Simulation summary

Compound, Symmetry, System, Theory, Remark, Result
Ti2PdN, "R-3m, no. 166", "(11-20) surface, 7.3 Å film", DFT (r2SCAN), -, density of states within about 0.2 eV of the Fermi level 0.694 states/eV per atom
FePd3Cu, "Cmcm, no. 63", "(001) surface, 7.7 Å film", vdW-DF-C09, -, density of states within about 0.2 eV of the Fermi level 0.795 states/eV per atom; spin polarisation near the Fermi level -63.46 %; largest spin moment on one atom 3.409 μB
BaMg2PtAu, "I4mm, no. 107", "(100) surface, 8.7 Å film", HSEsol, -, density of states within about 0.2 eV of the Fermi level 0.347 states/eV per atom
GdRu4Sn6, "I-42m, no. 121", "(100) surface, 10.2 Å film", HISS, -, density of states within about 0.2 eV of the Fermi level 0.306 states/eV per atom; spin polarisation near the Fermi level 14.86 %; largest spin moment on one atom 7.146 μB
NbPd, -, "(101) film, about 9 Å thick ({111} on the underlying cubic axes), with Ta for the outermost Nb", hybrid DFT (HSE06), -, density of states within about 0.2 eV of the Fermi level 0.600 states/eV per atom
Pt5NiGeSi2, "Amm2, no. 38", "(010) surface, 17.3 Å film", r2SCAN+rVV10, -, density of states within about 0.2 eV of the Fermi level 0.237 states/eV per atom
L12 Pd3Cu, -, "(311) surface, 11.5 Å film", HISS, doubtful, density of states within about 0.2 eV of the Fermi level 0.606 states/eV per atom
Z-phase NbCrN, -, "(110) surface, 10.6 Å film", DFT (r2SCAN), -, density of states within about 0.2 eV of the Fermi level 0.392 states/eV per atom
YPt2Cu, "I4/mmm, no. 139", -, DFT-PBEsol, -, density of states within about 0.2 eV of the Fermi level 0.321 states/eV per atom; mean Fermi velocity 6.530 10⁵ m/s; shear modulus (Hill average) 54.77 GPa; Young's modulus (Hill average) 147.5 GPa; elastic constant C11 199.1 GPa; elastic constant C12 139.1 GPa
TiNb2Mo, "F-43m, no. 216", "(110) surface, 6.8 Å film", DFT (LDA), -, density of states within about 0.2 eV of the Fermi level 1.429 states/eV per atom
NbPt3Al2, "P4/mmm, no. 123", "(101) surface, 13.7 Å film", DFT-PBEsol, -, density of states within about 0.2 eV of the Fermi level 0.558 states/eV per atom
CoFe, "Cmme, no. 67", "(010) surface, 7.9 Å film", DFT-PBEsol, -, density of states within about 0.2 eV of the Fermi level 1.086 states/eV per atom; spin polarisation near the Fermi level -70.30 %; largest spin moment on one atom 2.715 μB
Sc5Si3, "I4/mcm, no. 140", "(101) surface, 9.5 Å film", r2SCAN+rVV10, -, density of states within about 0.2 eV of the Fermi level 0.921 states/eV per atom
FePt5, "P-62m, no. 189", "(10-10) surface, 8.2 Å film", DFT-PBEsol, -, density of states within about 0.2 eV of the Fermi level 1.415 states/eV per atom; spin polarisation near the Fermi level 3.56 %; largest spin moment on one atom 3.248 μB
Hf2TaTe6, "C2/m, no. 12", -, r2SCAN+D3(BJ), -, density of states within about 0.2 eV of the Fermi level 0.414 states/eV per atom
Ba6Au2Al, "Fmmm, no. 69", "(100) surface, 11.4 Å film", DFT (r2SCAN), -, density of states within about 0.2 eV of the Fermi level 0.922 states/eV per atom